r²SCAN+rVV10 run on CsSc18Te21 [No. 189] finished: shear modulus = 17 GPa, Young's modulus = 43 GPa
DFT-r2SCAN run on As10Cs3Ga13 [No. 148] finished: energy above competing phases = 44 meV/atom
DFT-r2SCAN run on Hf2ReRh (331) [No. 225] finished: surface energy = 2.72 J/m2
DFT-r2SCAN run on BaCaSn2 (010) [No. 31] finished: surface energy = 0.67 J/m2
DFT-r2SCAN run on ScHf3C4 [R-3m], (01-18) surface finished: work function = 4.48 eV
r²SCAN, with faces that a learned potential relaxed and DFT didn't run on Co2ILu2 [No. 194], face: (0 0 1) finished: formation energy of a 5 nm particle, from slabs that a learned potential relaxed and DFT didn't = -0.378 eV per atom
DFT-r2SCAN run on Ti3ReO [Cmcm] finished: net magnetic moment = 0.00 μB/atom
LDA against the same mixture relaxed again run on Sc18Hf4Zn41 [P3], compare: mixture finished: energy in LDA above the mixture of its competing phases = 24 meV per atom
DFT-r2SCAN run on Be2Ni5Ta [No. 129] finished: bulk modulus = 222 GPa
DFT-r2SCAN run on Ga3NbRh4 [No. 47] finished: volume = 14.2 Å³/atom
DFT-r2SCAN run on GeN2TeThZr5 [No. 59] finished: computed band gap = 0.00 eV
r²SCAN+rVV10 run on DyMoO4Br [P-1] finished: formation energy = -2.67 eV/atom
DFT-r2SCAN run on Zr6Ni7Sn6 [P-4m2] finished: volume = 18.3 Å³/atom
DFT-r2SCAN run on Al3Fe5Nb4 [No. 166] finished: computed band gap = 0.00 eV
DFT-HSE06 run on Sr16CrTe15O64 [P2] finished: computed band gap = 2.79 eV
DFT-r2SCAN run on Al2RhZn [No. 123] finished: volume = 14.0 Å³/atom
DFT-r2SCAN run on InLaN2 [No. 166] finished: net magnetic moment = 0.00 μB/atom
DFT-HSE06 run on O4SnTi [No. 65] finished: computed least direct gap = 3.40 eV
RPBE against the same mixture relaxed again run on Ca3MgSe4 [No. 221], compare: mixture finished: energy in RPBE above the mixture of its competing phases = 40 meV per atom
DFT-r2SCAN run on B2Ir3Tb (11-21) [No. 191] finished: work function = 4.60 eV
r²SCAN+rVV10 run on Mg19OsS20 [Pmmm] finished: shear modulus = 57 GPa, Young's modulus = 140 GPa
r²SCAN+rVV10 run on Li3Sr2AgTe4 [P-3m1] finished: net magnetic moment = 0.00 μB/atom
the study of adsorption in HSE06+D4 (starting from r²SCAN's structures) run on CuGaSiTe4 (100) [No. 82] finished: adsorption energy of CO by HSE06+D4 = -0.76 eV
DFT-r2SCAN run on B6Co20Mn3 [No. 225] finished: bulk modulus = 201 GPa